DFT results

r2SCAN+rVV10 run on cubic MgTe2(100)/cubic CdO(100) interface finished: work of separation per unit area = 0.63 J/m2, shortest distance across the interface = 1.97 Å, interface dipole = 1.03 eV
r2SCAN+rVV10 run on tetragonal Ba2OTe(001)/orthorhombic CaPtO3(110) interface finished: work of separation per unit area = 0.92 J/m2, shortest distance across the interface = 2.63 Å, interface dipole = -0.91 eV
r2SCAN+rVV10 run on tetragonal BAsO4(100)/tetragonal InGaP2(112) [zincblende (110)] interface finished: work of separation per unit area = 0.56 J/m2, shortest distance across the interface = 1.57 Å, interface dipole = 0.63 eV
r2SCAN+rVV10 run on R3m GeTe(11-20) on F-43m LiZnN(110) finished: work of separation per unit area = 1.13 J/m2, shortest distance across the interface = 1.85 Å, interface dipole = 1.49 eV
r2SCAN+rVV10 run on trigonal Tm2O2S(0001)/orthorhombic Sr2Si(001) interface finished: work of separation per unit area = 0.67 J/m2, shortest distance across the interface = 2.54 Å, interface dipole = 0.45 eV
r2SCAN+rVV10 run on cubic ZrRh3(100)/cubic YP(100) interface finished: work of separation per unit area = 4.22 J/m2, shortest distance across the interface = 2.40 Å, contact potential difference Φ(ZrRh3) − Φ(YP) = 0.74 eV
r2SCAN+rVV10 run on Im-3m Ta(110) on Pnnm PtGe2(010) finished: work of separation per unit area = 3.53 J/m2, shortest distance across the interface = 2.57 Å, contact potential difference Φ(Ta) − Φ(PtGe2) = 0.34 eV
r2SCAN+rVV10 run on rhombohedral Bi2Se3(0001)/hexagonal CdSe(10-10) interface finished: work of separation per unit area = 0.34 J/m2, shortest distance across the interface = 2.95 Å, interface dipole = -0.51 eV